formula & symmetry & case & functional & result \\
\hline
Ca2FeTl2O6 & Cmce & - & DFT (r2SCAN) & calculated lowest unoccupied minus highest occupied band energy on the Brillouin-zone sampling grid (can exceed the band gap, 0 if smaller than 0.1 eV) 0.00 eV \\
MoAsBr & #187 & - & PBE+D3(BJ) & E$_f$ -0.04 eV atom⁻¹ \\
RbK5Cl6 & C2/m, monoclinic & - & DFT-LDA & m$_h$* (harmonic average over directions) 1.504 m₀ \\
K$_2$OsBr$_6$ & #225 & ε_[001] = -2%, uniaxial & DFT (PBEsol) & magnetic moment per atom 0.22 μ_B/atom \\